First-principles data

a bilayer of GaSe-type Ga2SSe (Se-Ga-Ga-S from the bottom) on PtSe2 in AbC AbbA stacking (sites lettered from the bottom, anions in capitals, strained to a common lattice) was studied in rev-vdW-DF2 (remark: not checked against measurements), where its electrostatic potential difference (vacuum above minus vacuum below) equals -41.5 mV, its in-plane rigid-layer mode frequency equals 15.9 cm^-1 and its interlayer breathing frequency ω_LB in the rigid-layer model equals 23.8 cm^-1.